First-principles data

Calculations on Rb2Ir2F13 (P-1) with r²SCAN yield an E_form of -2.02 eV per atom. With r²SCAN, we obtain for Ti2NiCu (Pmm2) an E_form of -0.22 eV per atom. Calculations on Li₂NbH₇ (No. 1) with r²SCAN yield an E_form of -0.30 eV per atom. With r²SCAN, we obtain for Th₂Pd₂Sn (No. 15) an E_form of -0.77 eV per atom. With r²SCANh, we obtain for Mg₃Cd₃(BO₃)₄ (No. 146) an E_form of -2.37 eV per atom. In experiments on LiH2PO4 (Pna21), the formation enthalpy is -1586.6 kJ/mol (298 K). Calculations on monolithium phosphate (No. 4) with r²SCAN yield an E_form of -1.89 eV per atom. With r²SCAN, we obtain for Mn₃B (No. 182) an E_form of 0.02 eV per atom. Calculations on Mn₃Pd₃P₂ (No. 189) with r²SCAN yield an E_form of -0.49 eV per atom. Calculations on SrGeN₂ (No. 14) with PBE yield an E_form of -0.51 eV per atom. Calculations on Fe₈N₇ (No. 166) with r²SCAN yield an E_form of -0.07 eV per atom. Calculations on AgUF₆ (No. 132) with r²SCAN+U yield an E_form of -3.13 eV per atom. With r²SCAN+U, we obtain for KVF6 (R-3) an E_form of -2.99 eV per atom. In experiments on MgGa (I41/a), the formation enthalpy is -21.07 kJ/mol (derived from measured fusion and liquid mixing enthalpies, fusion and mixing calorimetry). Calculations on MgGa (No. 88) with PBE yield an E_form of -0.15 eV per atom. Calculations on CsK₂Bi (No. 225) with r²SCAN+rVV10 yield an E_form of -0.55 eV per atom. Calculations on Sc₄Mg₄B₆O₅ (No. 166) with PBE yield an E_form of -1.83 eV per atom. Calculations on KNaTi2O5 (Cmme) with r²SCAN yield an E_form of -2.85 eV per atom. Measurements on PaBr4 (I41/amd) find a formation enthalpy of -824 kJ/mol, or -1.708 eV/atom (298 K). Calculations on protactinium(IV) bromide (No. 141) with r²SCAN yield an E_form of -1.72 eV per atom. Calculations on Lu₄Ge₂O (No. 139) with r²SCAN yield an E_form of -1.39 eV per atom. Experimentally, MgCN2 (R-3m) has a formation enthalpy of -60.3 kcal/mol, or -0.654 eV/atom (298 K). With r²SCAN+rVV10, we obtain for MgCN2 (R-3m) (no spin) an E_form of -0.79 eV per atom. With r²SCAN, we obtain for ZrOs2Si2 (P4/nmm) an E_form of -0.53 eV per atom. Calculations on Ta₂W₂Ni (No. 139) with PBE yield an E_form of -0.04 eV per atom. With r²SCAN, we obtain for WMoNi₂Ir₂ (No. 51) an E_form of -0.16 eV per atom. With r²SCAN, we obtain for alpha-calcium pentafluoroaluminate (No. 15) an E_form of -4.03 eV per atom. Calculations on CaMgB₄O₈ (No. 5) with r²SCAN yield an E_form of -2.79 eV per atom. With PBE, we obtain for B₅CN (No. 5) an E_form of -0.30 eV per atom. Calculations on FeSn₂F₆ (No. 5) with r²SCAN+U yield an E_form of -2.41 eV per atom. With r²SCAN+U+rVV10, we obtain for Na₂CrF₄ (No. 14) an E_form of -2.87 eV per atom. Calculations on MnFe (No. 123) with PBE yield an E_form of 0.01 eV per atom. Calculations on VCuGa (No. 63) (no spin) with r²SCAN yield an E_form of -0.12 eV per atom. With HSE06, we obtain for Co2UO6 (P-31m) an E_form of -2.11 eV per atom. Calculations on Bi₂TeO₆ (No. 14) with PBEsol yield an E_form of -1.22 eV per atom. With r²SCAN, we obtain for TmAgPb (No. 189) an E_form of -0.43 eV per atom.